First-principles data

r2SCAN50 run on Y6RuI10 [No. 2], neutral Ar interstitial (Ar_i), 34-atom cell finished: computed gap between filled and empty levels = 2.663 eV
DFT (PBEsol) run on Pb6SnSe4Te3 [No. 8], neutral Se antisite on the Pb site (Se_Pb) (site 4 of 6), 42-atom cell (remark: doubtful: the moment doesn't fit the electron count, so bands are partly filled on this k-mesh) finished: computed gap between filled and empty levels = 0.000 eV
HSE06 hybrid DFT run on Cu2GaAlS2Se2 [No. 5], Pd dopant on a Cu site (Pd_Cu) (site 2 of 2), 1 in 10 finished: computed gap between filled and empty levels = 1.294 eV, net spin moment of the cell = 1 μB, largest spin moment on one atom = 0.551 μB
HSE06 hybrid DFT run on SnGe2SSe2 [No. 156], neutral Sn antisite on the S site (Sn_S) (next to 3 Ge and 3 Sn), 36-atom cell finished: computed gap between filled and empty levels = 0.000 eV
DFT (PBEsol) run on Rb2CdGe [Cmcm], Sn substituting for Ge, 1 in 8 finished: computed gap between filled and empty levels = 0.159 eV
r2SCAN meta-GGA run on TaRuFeAl [F-43m], Co substituting for Fe, 1 in 8 finished: computed gap between filled and empty levels = 0.000 eV
HSE06+D3(BJ) run on arsenic [No. 164], neutral N interstitial (N_i), 36-atom cell finished: computed gap between filled and empty levels = 0.000 eV
B3PW91 run on Sn2Pt2S5Se3 [No. 6], neutral S vacancy defect (Vac_S) (site 5 of 5), 24-atom cell finished: computed gap between filled and empty levels = 0.966 eV
r2SCAN meta-GGA run on In5Ga3As3Sb5 [No. 8], Si dopant on an As site (Si_As) (site 1 of 3), 1 in 6 finished: computed gap between filled and empty levels = 0.000 eV
HSE06 hybrid DFT run on WMo3S4Te4 [P-6m2], neutral S vacancy (next to 3 W), 48-atom cell finished: computed gap between filled and empty levels = 0.000 eV
r2SCAN meta-GGA run on K2SrZn2S4 [C2/m], neutral K vacancy, 27-atom cell finished: computed gap between filled and empty levels = 0.000 eV
DFT-LDA run on trigonal GST-427, Cl dopant on a Te site (Cl_Te) (site 4 of 4), 1 in 28 finished: computed gap between filled and empty levels = 0.000 eV
evGW@r2SCAN run on disilicon dinitride oxide [No. 36], Pt dopant on a Si site (Pt_Si), 1 in 16 finished: computed gap between filled and empty levels = 3.348 eV
AM05 run on MgInBi [No. 216], neutral Bi antisite on the In site (Bi_In), 24-atom cell finished: computed gap between filled and empty levels = 0.000 eV
optB88-vdW run on Ga4Al3P3Sb4 [No. 160], Si dopant on a P site (Si_P) (site 3 of 3), 8.33% Si finished: computed gap between filled and empty levels = 0.000 eV
SCAN0 run on SnGe2SiO8 [No. 10], neutral Si vacancy defect (Vac_Si), 48-atom cell finished: computed gap between filled and empty levels = 3.290 eV, net spin moment of the cell = 4 μB, largest spin moment on one atom = 0.728 μB
N12 run on chalcopyrite cadmium tin arsenide [No. 122] finished: computed gap between filled and empty levels = 0.022 eV
r2SCAN meta-GGA run on Si2GeSn [No. 42], B dopant on a Si site (B_Si), 1 in 16 finished: computed gap between filled and empty levels = 0.000 eV
r2SCANh run on Zr3Au2Al [No. 227] finished: computed gap between filled and empty levels = 0.000 eV
DD-r2SCANH run on In3Ga5P8 [Cm], Si substituting for Ga (site 2 of 5), 1 in 15 finished: computed gap between filled and empty levels = 0.000 eV
DFT-LDA run on In6AlP2As5 [No. 160], Si dopant on an As site (Si_As) (site 5 of 5), 20% Si finished: computed gap between filled and empty levels = 0.000 eV
r2SCAN+SOC run on HfPtSi [No. 62], Ga dopant on a Si site (Ga_Si), 1 in 8 finished: computed gap between filled and empty levels = 0.000 eV
LC-ωPBE run on Cs2NaVF6 [No. 166], neutral Cs vacancy defect (Va_Cs) (site 1 of 2), 40-atom cell finished: computed gap between filled and empty levels = 4.757 eV, net spin moment of the cell = 7 μB, largest spin moment on one atom = 1.633 μB
HISS run on Ge3N4 [P31c], Mn substituting for Ge (site 2 of 2), 1 in 12 finished: computed gap between filled and empty levels = 2.262 eV, net spin moment of the cell = 3 μB, largest spin moment on one atom = 2.630 μB
DFT (PBEsol) run on Ta3Al2C [No. 213], S dopant on a C site (S_C), 1 in 4 finished: computed gap between filled and empty levels = 0.000 eV
r2SCAN+rVV10 run on In5GaNAs5 [No. 1], neutral Ga antisite on the In site (Ga_In) (site 5 of 5), 24-atom cell finished: computed gap between filled and empty levels = 0.000 eV
r2SCAN meta-GGA run on Pt4S3Se4Te [No. 8] finished: computed gap between filled and empty levels = 0.060 eV
HSE06 hybrid DFT run on Hg7Se2Te5 [No. 8] finished: computed gap between filled and empty levels = 0.032 eV
r2SCAN meta-GGA run on InAl5As2Sb4 [No. 156], Si dopant on an Al site (Si_Al) (site 3 of 5), 1 in 20 (remark: doubtful: the moment doesn't fit the electron count, so bands are partly filled on this k-mesh) finished: computed gap between filled and empty levels = 0.000 eV
DFT-LDA run on In2GaAlSb4 [No. 115], Zn dopant on a Ga site (Zn_Ga), 1 in 4 finished: computed gap between filled and empty levels = 0.000 eV
HSE06 hybrid DFT run on CaAs2 [No. 62], Ge dopant on an As site (Ge_As) (7-fold site), 1 in 16 finished: computed gap between filled and empty levels = 0.000 eV
HSE06 hybrid DFT run on PbSnSe2 [No. 10], P dopant on a Se site (P_Se) (site 4 of 4), 1 in 16 finished: computed gap between filled and empty levels = 0.000 eV